DFT results

When M-SbOF is calculated with r2SCAN + spin-orbit coupling, the hole-band spin splitting is 0.00 meV, the valence-band spin-splitting constant is 0.00 eV Å, the spin-orbit-induced spin splitting in the conduction band is 0.00 meV and the k-linear conduction-band spin-splitting coefficient is 0.00 eV Å. We ran r2SCAN + spin-orbit coupling on SnSrOTe in Pbcm and found that its hole-band spin splitting is 0.00 meV, its valence-band spin-splitting constant is 0.00 eV Å, its spin-orbit-induced spin splitting in the conduction band is 0.00 meV and its k-linear conduction-band spin-splitting coefficient is 0.00 eV Å. We ran r2SCAN + spin-orbit coupling on Cs2PoO3 in P-3 and found that its hole-band spin splitting is 0.00 meV, its valence-band spin-splitting constant is 0.00 eV Å, its spin-orbit-induced spin splitting in the conduction band is 0.00 meV and its k-linear conduction-band spin-splitting coefficient is 0.00 eV Å. We ran r2SCAN + spin-orbit coupling on C32H32N2O3 in C2 and found that its hole-band spin splitting is 0.00 meV and its spin-orbit-induced spin splitting in the conduction band is 0.00 meV. When Tl2CsSeF in P21/m is calculated with r2SCAN + spin-orbit coupling, the hole-band spin splitting is 0.00 meV, the valence-band spin-splitting constant is 0.00 eV Å, the spin-orbit-induced spin splitting in the conduction band is 0.00 meV and the k-linear conduction-band spin-splitting coefficient is 0.00 eV Å. When Ra4SeS3 in Cmmm is calculated with r2SCAN + spin-orbit coupling, the hole-band spin splitting is 0.00 meV, the valence-band spin-splitting constant is 0.00 eV Å, the spin-orbit-induced spin splitting in the conduction band is 0.00 meV and the k-linear conduction-band spin-splitting coefficient is 0.00 eV Å. We ran r2SCAN + spin-orbit coupling on Fr2NaSbF6 in Fm-3m and found that its hole-band spin splitting is 0.00 meV, its valence-band spin-splitting constant is 0.00 eV Å, its spin-orbit-induced spin splitting in the conduction band is 0.00 meV and its k-linear conduction-band spin-splitting coefficient is 0.00 eV Å. We ran r2SCAN + spin-orbit coupling on Cd4Te3Se in R3m and found that its hole-band spin splitting is 0.00 meV, its spin-orbit-induced spin splitting in the conduction band is 0.00 meV and its k-linear conduction-band spin-splitting coefficient is 0.29 eV Å. When TlSrTaS4 in P21/m is calculated with r2SCAN + spin-orbit coupling, the hole-band spin splitting is 0.00 meV, the valence-band spin-splitting constant is 0.00 eV Å, the spin-orbit-induced spin splitting in the conduction band is 0.00 meV and the k-linear conduction-band spin-splitting coefficient is 0.00 eV Å. When C13H11BrF3NO4 in P-1 is calculated with r2SCAN + spin-orbit coupling, the hole-band spin splitting is 0.00 meV, the valence-band spin-splitting constant is 0.00 eV Å, the spin-orbit-induced spin splitting in the conduction band is 0.00 meV and the k-linear conduction-band spin-splitting coefficient is 0.00 eV Å. When PaBa2RbS5 in Immm is calculated with r2SCAN + spin-orbit coupling, the hole-band spin splitting is 0.00 meV, the valence-band spin-splitting constant is 0.00 eV Å, the spin-orbit-induced spin splitting in the conduction band is 0.00 meV and the k-linear conduction-band spin-splitting coefficient is 0.00 eV Å. We ran r2SCAN + spin-orbit coupling on Ba2CaV2O18P4 in Pc and found that its hole-band spin splitting is 0.00 meV and its spin-orbit-induced spin splitting in the conduction band is 0.00 meV. We ran r2SCAN + spin-orbit coupling on Nb2O5 in P21/m and found that its hole-band spin splitting is 0.00 meV, its valence-band spin-splitting constant is 0.00 eV Å, its spin-orbit-induced spin splitting in the conduction band is 0.00 meV and its k-linear conduction-band spin-splitting coefficient is 0.00 eV Å. We ran r2SCAN + spin-orbit coupling on K3La2AcS6 in C2/m and found that its hole-band spin splitting is 0.00 meV, its valence-band spin-splitting constant is 0.00 eV Å, its spin-orbit-induced spin splitting in the conduction band is 0.00 meV and its k-linear conduction-band spin-splitting coefficient is 0.00 eV Å. We ran r2SCAN + spin-orbit coupling on Ba3IrC3N3 in P63/m and found that its hole-band spin splitting is 0.00 meV, its valence-band spin-splitting constant is 0.00 eV Å, its spin-orbit-induced spin splitting in the conduction band is 0.00 meV and its k-linear conduction-band spin-splitting coefficient is 0.00 eV Å. We ran r2SCAN + spin-orbit coupling on Al4Si2O9HF3 in Pc and found that its hole-band spin splitting is 0.00 meV and its spin-orbit-induced spin splitting in the conduction band is 0.00 meV. When C32H30Fe2N4O2 in P-1 is calculated with r2SCAN + spin-orbit coupling, the hole-band spin splitting is 0.00 meV, the valence-band spin-splitting constant is 0.00 eV Å, the spin-orbit-induced spin splitting in the conduction band is 0.00 meV and the k-linear conduction-band spin-splitting coefficient is 0.00 eV Å. When ScBi2Rb3Se6 in C2/m is calculated with r2SCAN + spin-orbit coupling, the hole-band spin splitting is 0.00 meV, the valence-band spin-splitting constant is 0.00 eV Å, the spin-orbit-induced spin splitting in the conduction band is 0.00 meV and the k-linear conduction-band spin-splitting coefficient is 0.00 eV Å. We ran r2SCAN + spin-orbit coupling on V2Mg3O8 in R-3m and found that its hole-band spin splitting is 0.00 meV, its valence-band spin-splitting constant is 0.00 eV Å, its spin-orbit-induced spin splitting in the conduction band is 0.00 meV and its k-linear conduction-band spin-splitting coefficient is 0.00 eV Å. When SrSO3 in P21/m is calculated with r2SCAN + spin-orbit coupling, the hole-band spin splitting is 0.00 meV, the valence-band spin-splitting constant is 0.00 eV Å, the spin-orbit-induced spin splitting in the conduction band is 0.00 meV and the k-linear conduction-band spin-splitting coefficient is 0.00 eV Å. We ran r2SCAN + spin-orbit coupling on Tl2AsHS4 in P1 and found that its hole-band spin splitting is 17 meV and its spin-orbit-induced spin splitting in the conduction band is 220 meV. We ran r2SCAN + spin-orbit coupling on Sn2RuNiNb2 in I-42d and found that its hole-band spin splitting is 0.00 meV, its valence-band spin-splitting constant is 0.09 eV Å and its spin-orbit-induced spin splitting in the conduction band is 0.00 meV. We ran r2SCAN + spin-orbit coupling on CaSb3O4Br3 in I4mm and found that its hole-band spin splitting is 0.00 meV and its spin-orbit-induced spin splitting in the conduction band is 0.00 meV. We ran r2SCAN + spin-orbit coupling on CaIn2O4 in Cmcm and found that its hole-band spin splitting is 0.00 meV, its valence-band spin-splitting constant is 0.00 eV Å, its spin-orbit-induced spin splitting in the conduction band is 0.00 meV and its k-linear conduction-band spin-splitting coefficient is 0.00 eV Å.